Computed values

## adsorbed cyclo-C(CF3)CHC(CF3)OSiO on the (111) surface of rhodium
RPBE//rev-vdW-DF2 results
remark: the same calculation in rev-vdW-DF2 missed its lab check
E_f vs. HF(g), CH4(g), H2O(g), SiH4(g) and H2(g): 10.04 eV

## otherwise H-terminated Si(001)-(2×1), reaction BH2* + H* → BH* + H2(g) (elimination from an adsorbed fragment; the group's H leaves with the other site's H) at the two atoms of one dimer (Si-BH2 and Si-H), 2.36 nm² cell
r2SCAN+rVV10 results
remark: not checked against measurements; the path's product lies well above the lowest
reverse activation energy from the adsorbed products: 0.52 eV

## gaseous WO(OMe), name: methoxooxotungsten
ωB97M-V//ωB97X-D3(BJ) results
remark: a ground state's spin is unsure
energy of the relaxed cation relative to the cation at the neutral geometry: -0.77 eV
energy of the optimised anion relative to the vertically formed anion: -0.06 eV

## BaTiO3 perovskite, (001) film at 0% biaxial strain, space group R3m, pseudocubic axes a ≤ b
DFT-LDA results
remark: not checked against measurements
lattice parameter along the a axis: 3.948 Å
unit-cell edge length b: 3.948 Å
unit cell parameter c: 3.948 Å
formula unit volume V_fu: 61.54 Å^3
mean octahedron–anion–octahedron bond angle: 174.2 degrees
maximum deviation from 90° of the angles between lattice vectors: 0.1 degrees

## hexagonal La2O3 (P-3m1), Mn on La's site, net spin 4 μB at charge 0 and 5 μB at charge -1
HISS results
mass-weighted displacement ΔQ between charge states 0 and -1: 8.91 amu^½ Å
largest atom displacement on changing charge state, 0/-1: 0.82 Å

## amorphous indium gallium zinc oxide with an atomic ratio of In:Ga:Zn = 1:1:4, In atom (bonded to 6 O; 3.32 Å from the defect) at interstitial H (charge -1; as H on metal; nearest metals Ga at 1.5 Å, In at 2.3 Å, Zn at 2.5 Å, Zn at 2.5 Å and Zn at 3.1 Å)
LAK on r2SCAN geometries results
remark: such values missed their lab check, which had only other elements; a learned potential made the glass; usually not the lowest form at this charge; includes a lasting rearrangement of the glass
¹¹⁵In C_Q: 183 MHz

## (111) face of bare copper, ordered monolayer of the alkyne C6H10 (R-C≡CH → RCC* + ½ H2, R = butyl), 3.64 molecules per nm², 1 per cell
rev-vdW-DF2 results
tail gauche bond count: 0 per cell
average number of molecule–surface bonds: 4 per molecule
avg. bond length, adsorbate C to substrate Cu: 2.13 Å

## amorphous indium gallium zinc oxide with an atomic ratio of In:Ga:Zn = 1:3:2, O atom (bonded to 1 In and 3 Zn; 4.00 Å from the defect) at interstitial H (charge -1; as a hydroxyl; nearest metals Zn at 2.6 Å, In at 2.6 Å, In at 2.7 Å, Ga at 3.0 Å and Ga at 3.1 Å)
LAK on r2SCAN geometries results
remark: such values missed their lab check; a learned potential made the glass; metals trap two of the electrons, and in HSE06 such forms are almost never as stable as charge +1; the sign means little, as η is near 1
¹⁷O NMR quadrupolar coupling parameter C_Q: -2.22 MHz

## α-cristobalite SiO2 (101) with silanol number α_OH = 4.9 nm⁻² (single silanols), C atom (in C3H8ClOSi; bonded to 2 H and 2 C) of the adsorbed product of the step O-Si(nPr)Cl2* + H2O → O-Si(nPr)Cl(OH)* + HCl (earlier: Si(nPr)Cl3 binds at O-H and loses Cl as HCl), coverage 0.61 per nm²
PBEsol ΔSCF on r2SCAN+rVV10 geometries results
remark: not checked against measurements; the product may have lower forms
core-level C 1s binding-energy shift (relative to C bonded to 2 H and 2 C in gaseous Si(nPr)Cl3): -0.76 eV

## a-HfO2 with a surface OH coverage of 6.7 per nm², reaction [C6H6N]* + HfCp2Cl2 → Cl* + [C6H6N]Hf(C5H5)2Cl (HfCp2Cl2 = dichlorobis(cyclopentadienyl)hafnium) at a full inhibitor layer of aniline (bound by aniline + OH* → C6H6N* + H2O; 4.2 per nm²), less one molecule per cell,, 1.19 nm² cell, gas at 10 Pa
transition-state theory on optB88-vdW//r2SCAN+rVV10 results
remark: not checked against measurements; from a constrained structure, not a true saddle; one patch of a glass that a learned potential made; with estimated vibrations
log10 of the site-normalised net rate (s⁻¹) at 150 °C, parallel reactions not considered: -11.9
log10 of the site-normalised net rate (s⁻¹) at 250 °C, parallel reactions not considered: -9.7
log10 of the site-normalised net rate (s⁻¹) at 350 °C, parallel reactions not considered: -8.2

## gas-phase dissociative electron attachment e⁻ + GaMe2Br → GaMeBr + CH3⁻
B2GP-PLYP-D3(BJ)//ωB97X-D3(BJ) results
remark: not checked against measurements
thermodynamic energy threshold E_thr at 0 K: 3.17 eV

## amorphous indium gallium zinc oxide with an atomic ratio of In:Ga:Zn = 1:1:2, O atom (bonded to 2 In and 1 Zn; 3.97 Å from the defect) at interstitial H (charge +1; as a hydroxyl; nearest metals Ga at 2.3 Å, Zn at 2.4 Å, Ga at 2.7 Å, Zn at 2.9 Å and Ga at 3.6 Å)
r2SCAN meta-GGA results
remark: not checked against measurements; a learned potential made the glass; without the cell's charged background, about 0.2 eV higher per unit of positive charge; with the core hole its sign may differ
O 1s BE shift (initial state only) vs. mean O BE of the defect-free film: -0.78 eV
O 1s binding energy shift in the initial-state approximation, relative to the same atom without the defect: -0.29 eV

## Re(0001) with its terrace covered by 1.0 Br per nm², etch step *Re + *Br → ReBr(g) (the Re is an adatom, and takes Br from the terrace), 1.05 nm² cell
r2SCAN+rVV10 results
remark: not checked against measurements
energy barrier: 0.52 eV
backward barrier from an intermediate: 0.15 eV

## hydroxylated cubic bixbyite Y2O3(111) (initial bridging OH density 3.1 nm⁻²) at an adsorbed HF coverage of 1.0 nm⁻², reaction HF(g) → HF(surface, split or whole), 1.94 nm² cell
RPBE//r2SCAN+rVV10 results
remark: not checked against measurements
mean differential reaction energy over the range from zero to this coverage: -1.71 eV
mean differential reaction energy over the coverage step from 0.5 per nm² to this coverage: -1.52 eV

## an interstitial O2 molecule in amorphous In-Ga-Zn oxide (In:Ga:Zn = 5:1:3), at a site beside a void where it rests at charge 0 as a triplet O2 molecule, with O bonded to Zn at 2.40 Å, In at 2.62 Å, and O bonded to no metal, Fermi level at the conduction band minimum, against O2 gas
r2SCAN meta-GGA results
remark: a learned potential made the glass; not checked against measurements, and a related check on crystals missed; without dispersion; one site in one model; in a larger cell the conduction band may take its electrons
formation energy at charge -1: 0.79 eV

## CH2NC(CH3)NC* → CHNC(CH3)NC* + H* on Co(0001)
rev-vdW-DF2 results
remark: not checked against measurements
reaction energy with each species adsorbed separately: -0.24 eV

## amorphous indium gallium zinc oxide with an atomic ratio of In:Ga:Zn = 2:1:2, O atom (bonded to 3 In; 3.40 Å from the defect) at an O vacancy (charge +2; the missing O was bonded to 2 In, 1 Ga and 1 Zn; nearest metals Zn at 2.0 Å, Ga at 2.4 Å, In at 2.4 Å, In at 2.4 Å and Zn at 3.2 Å)
LAK on r2SCAN geometries results
remark: such values missed their lab check; a learned potential made the glass; includes a lasting rearrangement of the glass
¹⁷O NMR quadrupolar coupling parameter C_Q: 4.39 MHz

## gas-phase reaction TeH(OH) → Te + H2O
transition-state theory on ωB97M-V//PBE0-D3(BJ) results
remark: not checked against measurements; the products need a change of spin
log10 of the high-pressure-limit unimolecular rate constant k∞ in s⁻¹ at 200 °C: -6.3
log10 of the high-pressure-limit unimolecular rate constant k∞ in s⁻¹ at 300 °C: -2.9
log10 of the high-pressure-limit unimolecular rate constant k∞ in s⁻¹ at 400 °C: -0.5

## rearranged bare (0001) surface of β-Si3N4 after fluorine replaces 0.7 nitrogen atoms per square nanometer in a ratio of 3 F to one N, 1.50 nm² cell
HSE06//r2SCAN+rVV10 results
remark: a rebuilt layer, which a real surface needn't reach
valence band maximum of the slab's upper half relative to vacuum: -7.27 eV
LUMO energy of the top half of the slab with respect to the vacuum level: -3.18 eV

## intermediate in the aqueous cleavage of the Si-Cl bond of SiH2(SiH3)-Cl (a cluster model of silicon after a halogen's etch) by acid hydrolysis with H3O⁺, 3 further explicit waters, etchant at 1 mol/L, associative path; at this point: adduct
B3LYP-D4/C-PCM results
Si–Cl(leaving group) distance: 2.214 Å
silicon–oxygen distance in the new bond: 2.288 Å
angle subtended at the central atom by the added group and the leaving group: 175 degrees

## rutile TiO2 with 1 Al for Ti and 1 interstitial H in 8 formula units, lowest arrangement found, (101) film clamped to the lattice of SnO2, space group P1, the ideal rutile cell's axes, single domain at 0 K and fixed strain
r2SCAN+rVV10 with PBEsol's Born charges and ε∞ results
remark: this method missed its lab check; for one orientation of the dopants; the cell is polar, so this may be a frozen ferroelectric's response; undoped rutile TiO2 comes out much too soft
mean static dielectric constant ε_0: 82.3
static relative permittivity along the film normal: 72.1
a-axis static dielectric constant: 58.0
b-axis static k value: 66.6
total (ionic + electronic) dielectric constant in the c direction: 122

## glassy Ga2O3, O atom (bonded to 3 Ga; 2.95 Å from the defect) at an O vacancy (charge 0; the missing O was bonded to 3 Ga; nearest metals Ga at 1.5 Å, Ga at 1.6 Å, Ga at 2.2 Å, Ga at 3.4 Å and Ga at 3.5 Å)
r2SCAN meta-GGA results
remark: not checked against measurements; a learned potential made the glass; with the core hole its sign may differ
O 1s BE shift (initial state only) vs. mean O BE of the defect-free film: -0.21 eV
O 1s binding energy shift in the initial-state approximation, relative to the same atom without the defect: -0.19 eV

## gas-phase ligand-exchange reaction MoO2I2 + SiH2Cl2 → MoH(O)2I + SiHCl2I
r2SCAN-D4//ωB97X-D3(BJ) results
remark: not checked against measurements
enthalpy of activation at 298 K (singlet pathway, from separated reactants): 109.0 kJ mol⁻¹

## isolated neutral B–Ga diatomic system, lowest electronic state found, positive if the Ga end is positive
scalar-relativistic r2SCAN results
μ(R = 0.35 Å): -1.02 D
μ(R = 0.4 Å): -1.31 D
μ(R = 0.45 Å): -1.14 D
μ(R = 0.5 Å): -0.21 D
μ(R = 0.6 Å): 0.49 D
μ(R = 0.7 Å): 0.64 D